Simulation summary

wurtzite GaN, pair made of B at the Ga position and Mn at the Ga position, charge 0, spin 2, about C1 symmetry, nucleus: Ga with 4 N at 1.93 to 1.99 Å, 3.12 Å from the atom with the most spin | r2SCAN on HSE06 geometries (remark: the isotropic part lacks core polarization; in a test radical the isotropic part was over 25% off the all-electron value) | isotropic ⁶⁹Ga hyperfine coupling a: 14.8 MHz | axial ⁶⁹Ga hyperfine coupling b (A∥ = a + 2b): 1.10 MHz